DFT results

[HSE06+D3(BJ)] FeNiTe (#164) (remark: doubtful: it includes the strain energy of another functional's geometry): formation energy = -0.2 eV/atom